## the reaction CH3C(C)C* → CH3CC* + C* on Rh(111)
r²SCAN+rVV10//rev-vdW-DF2 results
remark: not checked against measurements; the slab's lower magnetic state isn't used
ΔE$_{rxn}$ (species adsorbed separately): -0.09 eV

## a free-standing (001) film of 6 cation layers cut from brookite (Pbca) TiO2, indexed on a 9.2 × 5.4 × 5.1 Å cell, bare
one-shot HSE06 on r²SCAN+rVV10 orbitals and geometries results
remark: not checked against measurements; the k-mesh can miss a band edge
mean IE of the two faces: 8.22 eV

## a free-standing (110) film of 8 cation layers cut from polar orthorhombic (Pca21) HfO2, polar axis c, at -3% biaxial strain, bare
r²SCAN+rVV10 results
remark: not checked against measurements; it may have no barrier to the lower form; only metastable
γ$_{surf}$ (mean of both faces, relative to the equally strained crystal): 2.27 J/m²
excess energy over the strain-free bulk monoclinic polymorph (P21/c): 745.4 meV per cation
E − E$_{min}$ (E$_{min}$: lowest energy found for this film): 51 meV per cation
magnitude of the vacuum potential step across the slab: 0.01 eV

## adsorbate-free CoSi$_{2}$(111) cut to expose an intact Si-Co-Si sandwich layer, S atom (bonded to 2 O, and to Co of the surface) of intact adsorbed SO2, at a coverage of 0.91/nm²
PBEsol ΔSCF on r²SCAN+rVV10 geometries results
remark: its lab check passed, but had no case like this
BE(S 2p3/2) relative to the Fermi edge with single-line experimental calibration: 164.89 eV

## Al(CH$_{3}$)$_{3}$ coadsorbed with a pre-existing Cp adlayer (1.8 per nm²) on Al/Ni-terminated NiAl(110), 1.64 nm² surface supercell
r²SCAN+rVV10//rev-vdW-DF2 results
remark: the same calculation in rev-vdW-DF2 missed its lab check on clean surfaces; the clean surface's cell may differ in width
weakening of adsorption relative to the clean surface (positive if weaker): 0.25 eV

## clean (110) surface of molybdenum, reaction MoCl5 → MoCl4* + Cl* at a full inhibitor layer of 1-hexene (bound by BuCHCH2 → C6H11* + ½ H2; 0.7 per nm²), 1.54 nm² surface unit cell
r²SCAN+rVV10 results
remark: not checked against measurements; other bonds change too
reaction energy to the adsorbed products, relative to the separated reactants: -10.22 eV

## amorphous SiO$_{2}$ with a surface OH density of 4.1 nm⁻², C atom (in C12H34N4Zr; bonded to 3 H and N; one of 4 alike) of reacted Zr(NEtMe)4 (turned into C12H34N4Zr (with H2 from the slab, on O)), at a coverage of 0.69/nm²
HSE06 ΔSCF on r²SCAN+rVV10 geometries results
remark: its lab check passed, but had no case like this; one small patch, and a learned potential made the glass; the surface is metastable, as it has a lower form; other products may be lower
C 1s core ionization energy (relative to the vacuum level of the surface with no adsorbate, calibrated using one experimental peak): 291.54 eV

## O_i in low-density a-InGaZnO$_{4}$ (ρ = 5.53 g/cm³), charge -2, as an oxide ion, with O bonded to Zn at 1.95 Å, In at 2.06 Å, In at 2.18 Å
DFT (r2SCAN) results
remark: a learned potential made the glass
highest defect-mode frequency in the harmonic, fixed-host approximation: 534 cm⁻¹
Bader charge of that O: -1.28 e

## adlayer of cymene on Ru(10-11), 1.59 nm² cell, cymene: p-cymene
rev-vdW-DF2 results
remark: a forced packing, past saturation
surface work function at 2.5 adsorbates/nm²: 3.33 eV
average net Bader charge on each adsorbate at 2.5 nm^-2: -0.74 e

## the gas-phase dissociative electron attachment e⁻ + SiMeCl → SiMe⁻ + Cl
ωB97M-V//ωB97X-D3(BJ) results
remark: not checked against measurements
thermochemical threshold E$_{th}$(0 K): 3.94 eV

## an isolated pair of neutral Sn and Bi atoms, lowest electronic state found, relative to the separate atoms
scalar-relativistic r²SCAN results
remark: not checked against measurements
potential energy of interaction with the atoms 0.9 Å apart: 577.7 eV
potential energy of interaction with the atoms 1 Å apart: 366.9 eV
potential energy of interaction with the atoms 1.1 Å apart: 234.3 eV

## gas-phase bond fission of C$_{2}$F$_{3}$Br yielding C$_{2}$F$_{3}$ + Br, parent molecule: bromotrifluoroethylene
CCSD(T)//ωB97X-D3(BJ) results
remark: not checked against measurements
bond dissociation energy (BDE) at 0 K: 3.47 eV

## Ta((CH$_{3}$)$_{3}$CN)(N(CH$_{3}$)$_{2}$)3 + H$_{2}$O → Ta((CH$_{3}$)$_{3}$CNH)(N(CH$_{3}$)$_{2}$)3(OH) (addition, gas phase)
ωB97M-V//ωB97X-D3(BJ) results
Eckart tunnelling correction κ for the highest-energy TS at 100 °C: 2.9
Eckart tunnelling correction κ for the highest-energy TS at 200 °C: 2
Eckart tunnelling correction κ for the highest-energy TS at 300 °C: 1.6
Eckart tunnelling correction κ for the highest-energy TS at 400 °C: 1.4

## polar orthorhombic (Pca21) HfO2 with Gd on 6.25% of the cation sites, Ti on 3.12% of the cation sites and compensating vacancies on 1.56% of the O sites, stress-free, one quasi-random Hf29Gd2TiO63 cell, single domain, axis 1 the long one and 3 along the polarization as counted from fluorite
DFT (LDA) results
remark: not checked against measurements
e$_{33}$: -1.20 C/m2
e$_{31}$: -0.99 C/m2
e$_{32}$: -1.16 C/m2
e$_{15}$: -0.07 C/m2
e$_{24}$: 0.78 C/m2

## amorphous In-Ga-Zn-O (In:Ga:Zn = 2:1:1), In atom (with a share of the trapped electrons; neighbours O at 2.09, 2.31, 2.34, 2.48 and 2.59 Å; nearest metal In at 3.18 Å; 1.75 Å from the defect) at an O vacancy (charge 0; the missing O was bonded to 2 In and 1 Ga; nearest metals In at 1.6 Å, In at 1.8 Å, In at 2.7 Å, Ga at 2.8 Å and Ga at 3.4 Å)
r²SCAN ΔSCF results
remark: not checked against measurements; a learned potential made the glass
In 3d XPS binding energy shift vs. the mean over In atoms in the defect-free film: 0.00 eV

## gas-phase reaction SiH3Me → SiH2Me + H
ωB97M-V//PBE0-D3(BJ) results
BDE_298: 390.9 kJ mol⁻¹
ΔG (298 K, 1 bar): 353 kJ mol⁻¹
ΔG (500 K, 1 bar): 326 kJ mol⁻¹
ΔG (700 K, 1 bar): 299 kJ mol⁻¹

## GeH$_{4}$/NH-terminated TiN(111), NH filling the next N layer, molecular adsorption, coverage 1.08 nm⁻²
vdW-DF2 results
remark: not checked against measurements; an idealized termination
E$_{slab}$+ads − E$_{slab}$ − E$_{ads}$,free: -0.22 eV

## polar orthorhombic (Pca21) ZrO$_{2}$ with Y on 6.25% of the cation sites and compensating vacancies on 1.56% of the O sites, with the dopants filling adjacent cation planes in turn, normal to the polar phase's b axis, σ = 0, Zr$_{30}$Y$_{2}$O$_{63}$ simulation cell, monodomain, direction 1 = longest axis, direction 3 = +P defined from the fluorite structure
hybrid DFT (HSE06) results
remark: not checked against measurements
elastic stiffness constant C$_{44}$: 83 GPa
elastic stiffness constant C$_{55}$: 69 GPa
elastic stiffness constant C$_{66}$: 107 GPa

## H$_{3}$PO$_{4}$-assisted Si(NH$_{2}$)F$_{2}$-N(SiH$_{3}$)$_{2}$ + H2O reaction (aqueous Si–N cleavage, silicon nitride cluster model), 3 additional explicit water molecules, 1 M etchant, associative mechanism
PBE0-D3(BJ)/SMD//B3LYP-D4 results
remark: this method missed its lab check
ΔG(separated reactants → adduct Int4) at 25 °C: -22.7 kJ mol⁻¹
free energy ΔG at 25 °C of transition state 5 (transfer of hydrogen) relative to the free reactants: 14.0 kJ mol⁻¹
relative free energy ΔG of the adduct IM5 at 25 °C (separated reactants taken as zero): -7.3 kJ mol⁻¹
free-energy change at 25 °C on going from the separated reactants to the sixth transition state (cleavage of the Si-N bond): 16.9 kJ mol⁻¹
G(product complex) − G(separated reactants) at 25 °C: -48.1 kJ mol⁻¹

## carbon-doped oxide (SiCOH) with two CH3 for every three Si (amorphous Si$_{27}$C$_{18}$O$_{45}$H$_{54}$ model), one triplet O2 molecule, at the limiting aperture of a single model cell, centered 1.87 Å from the closest atom of the undeformed glass, with a nearest contact of 2.54 Å from diffusant O to network H
r²SCAN+rVV10 results
remark: not checked against measurements; the glass is a bond-switching model; the search can miss sites where the gas takes an electron or reacts; what the saddle joins is unconfirmed
E$_{a}$ for permeation (highest transition state on the easiest route through the glass vs. the free gas): -0.07 eV
migration barrier from the lowest-energy site to the highest saddle point on the most favorable path through the glass: 0.15 eV
ZPE correction to the permeation barrier: 0.02 eV

## surface decomposition of CH$_{2}$CHCC* to CHCHCC* + H* on the Al termination of Al$_{3}$Ta(110)
rev-vdW-DF2 results
remark: not checked against measurements
ΔE$_{rxn}$ (species adsorbed separately): 0.49 eV

## H-saturated Si(100)-2×1 (two H per dimer, one on each Si), band of the rock of CH3 bonded to N (mixed with the rock of CH3 bonded to C; the higher in wavenumber of 2 such; 2 modes per cell) at the reacting site after the step Si-H* + Hf(NEtMe)4 → Si-Hf(NEtMe)3* + HNEtMe, 1.2 nm² supercell
r²SCAN+rVV10 results
remark: the product may have lower forms
relative contribution of the named vibration to the band: 34 %

## pristine cobalt (0001) substrate, surface Co atom (bonded to 9 Co, and to B of the adsorbate; 0.1 Å above the adsorbate-free surface's top heavy atom; one of 2 alike) beside reacted B2H6 (split into B2H5 (on Co) and H (on Co)), at a coverage of 1.19/nm²
RPBE ΔSCF on r²SCAN+rVV10 geometries results
remark: its lab check passed, but had no case like this; its calibration, in a metal, may not carry over; other products may be lower; about the mean of a spin-split line
BE(Co 2p3/2) relative to the Fermi edge with single-line experimental calibration: 778.11 eV

## amorphous In-Ga-Zn-O (In:Ga:Zn = 4:2:3), O atom (bonded to 3 In; 3.66 Å from the defect) at interstitial H (charge -1; as a hydroxyl; nearest metals Ga at 2.2 Å, Zn at 2.2 Å, Ga at 2.5 Å, Zn at 2.6 Å and In at 3.1 Å)
DFT (r2SCAN) results
remark: such values missed their lab check; a learned potential made the glass; metals trap two of the electrons, and in HSE06 such forms are almost never as stable as charge +1; includes a lasting rearrangement of the glass
NQCC C_Q for ¹⁷O: 5.21 MHz
EFG asymmetry parameter η: 0.34